Computed values

formula & symmetry & system & theory & density of states within about 0.4 eV of the Fermi level [states/eV per atom] \\
\hline
La3Pt2Ge4 & C2/m & - & DFT-r2SCAN & 0.474 \\
CoGaSn & F-43m & Cu substituting for Ga, 1 in 8 & OFR2 & 0.689 \\